Computed values

| Formula | Symmetry | System | Theory | Remark | Result |
|---|---|---|---|---|---|
| half-Heusler NiZnSb | - | monocrystalline, zero surface specularity, mean over crystallographic orientations | RPBE + a Boltzmann size-effect model | not checked against measurements; its bulk resistivity comes from a calculation that missed its lab check | line resistivity at 295 K (5 nm CD, aspect ratio 1) 30.8 micro-ohm cm; line resistivity at 295 K (10 nm CD, aspect ratio 1) 20.4 micro-ohm cm; line resistivity at 295 K (20 nm CD, aspect ratio 1) 15.1 micro-ohm cm; line resistivity at 295 K (50 nm CD, aspect ratio 1) 12.0 micro-ohm cm |
| V_Si on the Si-terminated (011) surface of MnP-type RhSi | - | bulk-terminated, minimum-surface-energy termination | PBEsol | not checked against measurements | effective energy of formation at 300 °C with respect to the bulk stoichiometric crystal 1.31 eV |
| dehydrated amorphous SiO2 surface exposing strained silicon atoms and bearing 1.4 free OH groups per square nanometer | - | Cl atom (in Cl3Zr; bonded to Zr; one of 3 alike) of reacted ZrCl4 (split into Cl3Zr (on O) and Cl (on Si)), areal coverage of 0.69 per square nanometer | HSE06 ΔSCF on r2SCAN+rVV10 geometries | its lab check passed, but had no case like this; one small patch, and a learned potential made the glass; the surface is metastable, as it has a lower form; other products may be lower | Cl 2p3/2 XPS binding energy referred to the vacuum level of the surface before adsorption and calibrated to a single measured peak 205.26 eV |
| IrH(PF3)3* → IrH(PF3)2* + PF3* on Si-terminated IrSi(011) (lattice parameters b < a < c) | - | - | RPBE//rev-vdW-DF2 | this method puts whole depositions too far uphill | reaction energy at infinite separation of the adsorbed species -0.88 eV |
| a free-standing (-111) film of 5 cation layers cut from monoclinic (P21/c) Hf0.5Zr0.5O2 | - | Hf and Zr in alternate planes, with 6 H2O taken up on each face per 44 Å² cell | one-shot HSE06 on r2SCAN+rVV10 orbitals and geometries | the same calculation in r2SCAN+rVV10 missed its lab check | surface energy per unit area (mean of both faces, relative to the crystal and free H2O at 0 K) -0.68 J/m^2; total-energy change on adsorption per H2O added to the pristine slab (negative if stabilizing) -0.806 eV |
| CH3N on the (111) surface of molybdenum | - | - | rev-vdW-DF2 | - | shortest N-Mo distance (adsorbate N, surface Mo) 2.09 Å; maximum C-H bond length within the adsorbate 1.12 Å; intra-adsorbate C–N bond length 1.47 Å |
| intact Si–O bond close to the interface between amorphous SiO2 and the amorphous InGaZnO4 beneath it (model 2) | - | 2.1 Å into the amorphous SiO2 from interface 1, total charge 0, reaction: Si-O + HCl → Si-Cl + H-O | r2SCAN | one path at one site in one model; may include a change elsewhere in the stack; not checked against measurements | E_IS − E(site⁰) − E(HCl, gas) 0.87 eV; energy of the transition state with respect to the neutral site plus free HCl 2.41 eV; E_FS − E(site⁰) − E(HCl, gas) 2.14 eV |
| layered hexagonal (held flat) AlN with Cr on 25% of the cation sites | - | stress-free, one quasi-random Al36Cr12N48 cell | PBEsol | not checked against measurements; an electronic state is unsure | lattice constant a 3.342 Å; c-axis length 4.113 Å |
| germanium | - | monovacancy, most stable configuration of each charge state | HSE06 | the spin is unsure | one third of the trace of the isotropic elastic dipole tensor, Tr(P)/3, in the -1 charge state with the Fermi energy at the valence-band edge (positive if the defect expands the lattice) -7.2 eV |
| SiClCH3 adsorbate on PtSi(011) with Si termination, indexed with axes b < a < c | - | - | rev-vdW-DF2 | - | shortest adsorbate-surface Si-Si bond length 2.46 Å; shortest Si-Pt distance (adsorbate Si, surface Pt) 2.48 Å; intra-adsorbate C–H bond length 1.10 Å; intra-adsorbate C–Si bond length 1.88 Å; intra-adsorbate Si–Cl bond length 2.12 Å |
| Mg-Ta co-doped wurtzite AlN with 25% Mg and 12.5% Ta on the cation sites | - | (0001) thin film under +3% biaxial strain, one quasirandom Al30Mg12Ta6N48 supercell | r2SCAN | not checked against measurements | stiffened longitudinal acoustic velocity along c 7.30 km s⁻¹ |
| amorphous Al2O3 surface bearing 7.2 OH groups per nm² | - | Mo(CO)6 adsorbed on a full inhibitor layer of acetylacetone (enol) (bound by Hacac + OH* → C5H7O2* + H2O; 3.6 per nm²), 1.11 nm² periodic slab model | optB88-vdW//r2SCAN+rVV10 | not checked against measurements; one patch of a glass that a learned potential made; the slab has a lower form | energy change on adsorption of the intact molecule (negative if bound) -0.67 eV |
| H_i near the a-Al2O3/a-InGaZn4O7 interface | - | d = 1.5 Å from interface 2 into a-Al2O3, bonding: 1 O (q = +1), 2 Al (q = -1) | TASK | one site in one model; its depth differs with its charge; the same calculation in HSE06 missed its lab check | Hubbard U of the defect level, U_eff, with q = 0 as the middle charge state -4.49 eV |
| niobium(III) nitride | P-6m2 | copper incorporated on the niobium sublattice | RPBE on r2SCAN geometries | not checked against measurements | E_sol(Cu), μ_Cu = E_bulk(Cu), μ_Nb = E_bulk(Nb) 3.73 eV |
| HfF4(100) with one added HfF4 unit | - | ligand transfer F* + AlCl(CH3)2 → Cl* + AlF(CH3)2, which hands Cl to the added Hf atom (originally bonded to 6 F), 1.52 nm² cell | ωB97M-V//r2SCAN+rVV10 | not checked against measurements | pre-reaction adsorption energy, negative for a bound state -1.69 eV; ΔE_rxn (separated reactants → separated products) 0.03 eV; ΔE_rxn (separated reactants → adsorbed products, before desorption) -1.90 eV; ΔE_des of the gaseous product 1.94 eV |
| amorphous In-Ga-Zn-O (In:Ga:Zn = 2:3:1) | - | O vacancy (charge +1; the missing O was bonded to 3 In; nearest metals In at 2.0 Å, In at 2.1 Å, In at 2.5 Å, Zn at 3.4 Å and Ga at 3.5 Å) | r2SCAN | not checked against measurements; a learned potential made the glass; this form is never the stable one in HSE06 | root-mean-square width of the entire electron spin resonance spectrum arising from indium, gallium and hydrogen hyperfine interactions 280.6 mT; second-moment width √M_2 of the full In, Ga and H ESR hyperfine envelope omitting the nucleus with the largest share of M_2 98.0 mT; spin delocalization (participation ratio, fraction of the ~170-atom cell) 0.055 |